Computed values

## AlCuTeS in I2₁2₁2₁
r²SCAN results
energy of formation: -0.6 eV per atom

## cobalt nickel silicide (CoNi₃Si₄) in P2₁/m
r²SCAN results
energy of formation: -0.5 eV per atom

## potassium stannate in Pnma
r²SCAN results
energy of formation: -1.8 eV per atom

## BaCo₃P₄O₁₄ in P2₁/c
r2SCAN+U results
energy of formation: -2.4 eV per atom

## SnHg₂SiP₄ in I4̄
r²SCAN results
energy of formation: -0.1 eV per atom

## calcium copper oxychloride in I4/mmm
r²SCAN results
energy of formation: -2.3 eV per atom

## Hg₂AgBSe₄ in I4̄
r2SCAN+rVV10 results
energy of formation: -0.2 eV per atom

## Cs3B6H12Se4Br in P63mc
r²SCAN results
energy of formation: -0.5 eV per atom